Compound & Space group & Method & Remark & Energy of mixing from CaZrN2 and SrZrN2 in the Imma structure [meV/atom] \\
\hline
Zr4CaSr3N8 & C2/m & r²SCAN & doubtful: the cell and its end members may not have kept one structure & 36.33 \\